Within r²SCAN+rVV10, the etch step (*Si)3CF + F(g) → (*Si)2CF2 + *Si• (F• breaking the C-Si back bond, from the C side) on 4H-SiC(000-1), with one F on each top C atom (0.98 nm² cell) (remark: a ligand bridges two atoms, which the equation doesn't show; on the hexagonally stacked one of this polytype's two terraces) is found to have a length of the C–F bond formed in the reaction, in the product geometry of 1.35 angstrom.